Simulation summary

Crystal	Symmetry	Functional	Lightness (L*)	CIELAB a*	b* coordinate in CIELAB colour space	CIELAB chroma C*
YZr$_{5}$N$_{4}$	C2/m, monoclinic	r2SCAN meta-GGA	76	-1	8	8
Ba$_{3}$MgZn$_{2}$	P4/mmm, tetragonal	r2SCAN meta-GGA	81	-5	0.00	5
Y$_{3}$Au$_{4}$Al$_{4}$	Immm, orthorhombic	r2SCAN meta-GGA	77	-1	0.00	1
Ca$_{8}$Au$_{2}$Bi	C2/m, monoclinic	r2SCAN meta-GGA	79	1	9	9
Ba$_{2}$Sr$_{2}$Ga$_{3}$	C2/m, monoclinic	r2SCAN meta-GGA	78	0.00	5	5
BaAuAlSn2	I4mm	r2SCAN meta-GGA	79	1	1	2
Ca2Pt3GaGe4	P-4m2	r2SCAN meta-GGA	76	1	2	2
Ba$_{3}$Zn$_{4}$Ga$_{4}$	Immm, orthorhombic	r2SCAN meta-GGA	75	3	2	4